Simulation summary

Within HSE, ordered Sr<sub>0.5</sub>Ca<sub>0.5</sub>Te<sub>2</sub>(100) (#125) (d<sub>slab</sub> = 13.7 Å) is found to have a VBM depth below vacuum of 5.03 eV.
A neutral C monovacancy (site 2 of 2) in W<sub>4</sub>C<sub>3</sub> (#139) (35 atoms/cell) was studied in r²SCAN, where its electronic density of states near the Fermi level (within about 0.4 eV) equals 0.397 states/eV per atom.
Within r²SCAN, a neutral Li vacancy in RbLiBr2 (Immm) (40-atom cell) is found to have a total spin moment per cell of 1 μB and a maximum local spin moment of 0.360 μB.
Within GGA-PBEsol, Ga replacing Cu (site 2 of 2) in famatinite (Cu<sub>3</sub>SbS<sub>4</sub>) (1-in-12 replacement) is found to have a ΔE<sub>sub</sub> of -0.31 eV.
Within WC, Mg<sub>5</sub>Hf<sub>3</sub> (#123) (remark: doubtful: it includes the strain energy of another functional's geometry) is found to have an E<sub>form</sub> of 0.02 eV atom⁻¹.
MoIrRh<sub>3</sub>Ni<sub>3</sub> (#115) was studied in r2SCAN+rVV10, where its electronic density of states near the Fermi level (within about 0.4 eV) equals 1.354 states/eV per atom.
A neutral Au-on-Ag antisite defect in SrAu<sub>2</sub>AgZn<sub>2</sub> (#164) (36 atoms/cell) was studied in HISS (remark: doubtful), where its electronic density of states near the Fermi level (within about 0.4 eV) equals 0.347 states/eV per atom.
Within r²SCAN, the (100) surface of BaS3 (Aea2) (13.7 Å film) is found to have a surface energy of 0.30 J/m2.
When undoped AgGaS2 (chalcopyrite, I-42d) is measured, the band gap is 2.69 eV (300 K, direct). Within r2SCAN+rVV10, Cd replacing Ga in chalcopyrite silver thiogallate (#122) (1-in-8 replacement) is found to have a calculated widest gap in the density of states around E<sub>F</sub> of 1.492 eV and a calculated occupied-unoccupied gap of 0.000 eV.
As measured, U2RhC2 (I4/mmm) has a = 3.464 Å (filled MoSi2 type). U2RhC2 (I4/mmm) was studied in GGA-PBEsol, where its lattice constant a equals 3.419 Å, its c-axis lattice parameter equals 12.32 Å, its crystallographic density D<sub>x</sub> equals 13.91 g/cm³, its mean distance to the closest neighbouring atom equals 2.173 Å and its minimum distance between any two atoms equals 2.111 Å.
Within vdW-DF2, In<sub>3</sub>AsSb<sub>2</sub> (#8) is found to have an electronic density of states near the Fermi level (within about 0.4 eV) of 0.366 states/eV per atom.
InGaNAs(010) (#8) (d<sub>slab</sub> = 7.4 Å) was studied in HSE (remark: doubtful: it includes the strain energy of another functional's geometry), where its surface energy equals 0.22 J/m2.
YTi<sub>2</sub>Al<sub>4</sub> (#139) was studied in PET-OMat-S (machine-learned potential), where its elastic stiffness constant C<sub>44</sub> equals 54.37 GPa, its ν<sub>H</sub> equals 0.268, its longitudinal sound velocity v<sub>l</sub> (polycrystalline) equals 6.155 km/s, its transverse elastic wave velocity in the polycrystal equals 3.466 km/s and its Debye temperature Θ<sub>D</sub> from the average sound velocity equals 435.0 K.
The (100) surface of Zr3GaO (Cmcm) (5.2 Å film) was studied in HSE, where its electronic density of states near the Fermi level (within about 0.2 eV) equals 0.693 states/eV per atom.
Zn<sub>7</sub>S<sub>5</sub>SeTe (#160) was studied in BEEF-vdW, where its calculated widest gap in the density of states around E<sub>F</sub> equals 0.317 eV and its calculated occupied-unoccupied gap equals 0.317 eV.
Within r²SCAN, AlIn<sub>2</sub>Sb<sub>3</sub> (#44) is found to have an electronic density of states near the Fermi level (within about 0.4 eV) of 0.303 states/eV per atom.
As replacing Te (site 3 of 4) in MgZn<sub>6</sub>S<sub>3</sub>Te<sub>4</sub> (#8) (1-in-12 replacement) was studied in HISS, where its calculated widest gap in the density of states around E<sub>F</sub> equals 1.995 eV and its maximum local spin moment equals 0.161 μB.
Pd5Te (C2/m) was studied in vdW-DF-cx (remark: doubtful: it includes the strain energy of another functional's geometry), where its E<sub>form</sub> equals -0.13 eV atom⁻¹.
Ga<sub>5</sub>Al<sub>2</sub>N<sub>7</sub> (#44) was studied in r²SCAN, where its calculated widest gap in the density of states around E<sub>F</sub> equals 2.632 eV and its calculated occupied-unoccupied gap equals 2.632 eV.
Within r²SCAN, Fe<sub>3</sub>Co<sub>2</sub>Ni<sub>3</sub> (#99) is found to have a magnetization M of 1.77 μB per atom.
Within GGA-PBEsol, the (100) surface of MnFeHfSi2 (I-4m2) (7.4 Å film) is found to have a magnetization M of 0.58 μB per atom.
Hg replacing Ga (next to 1 As and 3 P) in Ga<sub>3</sub>P<sub>2</sub>As (#186) (1-in-24 replacement) was studied in MACE-MPA-0 (machine-learned potential), where its ΔE<sub>sub</sub> equals 1.33 eV.
Within GGA-PBEsol, Sc<sub>3</sub>CoCu<sub>2</sub>(010) (#65) (d<sub>slab</sub> = 20.2 Å) is found to have a calculated E<sub>g</sub> of 0.00 eV.
ordered CdS<sub>0.25</sub>Te<sub>0.75</sub> (#25) was studied in HISS, where its calculated widest gap in the density of states around E<sub>F</sub> equals 1.662 eV and its calculated occupied-unoccupied gap equals 1.662 eV.
CaCu<sub>3</sub>Ge<sub>4</sub>O<sub>12</sub> (#204) was studied in r²SCAN, where its atomic volume equals 9.4 Å³/atom.
Within PET-MAD-S 1.6 (machine-learned potential), magnesium bismuthide (#167) is found to have a lowest zone-centre optic mode frequency (negative when imaginary) of 41.41 cm^-1.
Within r²SCAN, Zn substituting for Ti (6-fold site) in TiO (P-62m) (1 in 18) is found to have a lattice constant a of 4.989 Å, a c-axis lattice parameter of 2.868 Å, an average of the 6 shortest interatomic distances from the doping site of 2.133 Å and a per-atom volume change ΔV/V<sub>0</sub> of 0.450 %.
W<sub>3</sub>Mo<sub>4</sub> (#12) was studied in MACE-MPA-0 (machine-learned potential) (remark: without LO-TO splitting), where its maximum zone-center phonon frequency (no LO-TO splitting) equals 237 cm^-1.
Within MACE-MPA-0 (machine-learned potential), Zr3Ni4Si2Ge2 (Cm) is found to have a shear modulus (VRH average) of 96.21 GPa, an isotropic Young's modulus in the Voigt–Reuss–Hill (VRH) scheme of 240.8 GPa, a largest normal-mode wavenumber at the simulation cell's Brillouin-zone center of 377.7 cm^-1, an alloy formation enthalpy from the Immm parent compounds Zr<sub>3</sub>Ni<sub>4</sub>Ge<sub>4</sub> and Zr<sub>3</sub>Ni<sub>4</sub>Si<sub>4</sub> of 3.718 meV/atom, a ν<sub>H</sub> of 0.251 and a longitudinal sound velocity v<sub>l</sub> (polycrystalline) of 6.336 km/s.
Within r²SCAN, neodymium oxysulfide(10-11) (#164) (d<sub>slab</sub> = 6.0 Å) (remark: doubtful: the cell isn't fully relaxed) is found to have an electron affinity (EA) of 1.33 eV.
The (10-10) surface of Sc3Sb2S (P-3m1) (13.6 Å film) was studied in GGA-PBEsol, where its electronic density of states near the Fermi level (within about 0.2 eV) equals 0.454 states/eV per atom.
LaAuGa<sub>2</sub>Al<sub>4</sub> (#123) was studied in r²SCAN, where its lattice constant a equals 4.364 Å and its c-axis lattice parameter equals 8.143 Å.